DFT results

compound; symmetry; system; functional; result
orthorhombic TiRh; No. 65; -; PBEsol+SOC; density of states within about 0.4 eV of the Fermi level 0.990 states/eV per atom
orthorhombic ZrTi₇C₂N₂; No. 44; -; PET-MAD-S 1.6 (machine-learned potential); bulk modulus 188 GPa
rhombohedral IrNi₂Ge₄; No. 166; -; r²SCAN+rVV10; formation energy -0.22 eV/atom
tetragonal Al₂BP₂As; No. 119; +1% uniaxial strain along [100]; WC; calculated band gap 0.60 eV